crystal & space group & theory & lowest zone-centre optic mode frequency (negative when imaginary) [cm^-1] & lattice thermal conductivity (κ$_{xx}$ + κ$_{yy}$ + κ$_{zz}$)/3 at room temperature [W m⁻¹ K⁻¹] & direction-averaged lattice contribution to the thermal conductivity at room temperature with every element isotopically pure [W m⁻¹ K⁻¹] \\
\hline
RhNaRb2F6 & Fm-3m & GGA-PBEsol & 67.26 & 1.393 & 1.395 \\